CoPd4In (Cmmm)
functional: PBEsol+DMFT
maximum long-time d-shell magnetic moment in the paramagnetic phase: 1.905 μB
highest instantaneous on-site magnetic moment of the d electrons: 1.987 μB